With HSE06, we obtain for the orthorhombic intermetallic MgPtPd₄(100) surface (Cmmm) (3.9 Å film) a DOS within ~0.2 eV of E_F of 0.507 states/eV per atom.
Calculations on Si incorporated on the N sublattice (SiN) in hexagonal Sr₂H₃NO₆ (P-62m) (25% Si) with HISS yield a calculated widest band gap in the vicinity of the Fermi level of 4.884 eV, a calculated electronic gap between occupied and empty levels of 0.836 eV, a total magnetic moment per cell of 1 μB and a largest local spin magnetic moment μ_spin of 0.282 μB.
Calculations on the neutral F vacancy (VF) in monoclinic AcCN₂F (P2₁/m) (40-atom cell, from the pure elements) with r2SCAN yield a ΔE_f of 6.56 eV.
With r2SCAN+rVV10, we obtain for cubic intermetallic LaCe₃Pt₁₆In₄ (P-43m) a DOS within ~0.4 eV of E_F of 1.070 states/eV per atom and a CePt₄In–LaPt₄In mixing energy (F-43m endmembers as reference) of 2.319 meV per atom.